According to TASK, O interstitial near the o-HfO2(100)/a-SiO2 interface (0.1 Å into the orthorhombic HfO2 from interface 1, bonded to 4 Hf at charge +1, bonded to 3 Hf at charge -2) (remark: one site in one model; a metastable level in HSE06; the defect moves or rebonds away from this site; its depth differs with its charge; the same calculation in HSE06 missed its lab check) has a (0/-1) charge transition level above the VBM of orthorhombic HfO2 of 2.67 eV.
At the HISS level, a vacant O site near the interface of orthorhombic-phase HfO2(100) on amorphous Al2O3 (0.1 Å deep in the a-Al2O3 layer measured from interface 2, bonded to 2 Al and 2 Hf) (remark: one site in one model; a metastable level in HSE06; the same calculation in HSE06 missed its lab check) shows a (+1/0) charge transition level above the VBM of orthorhombic HfO2 of 4.82 eV.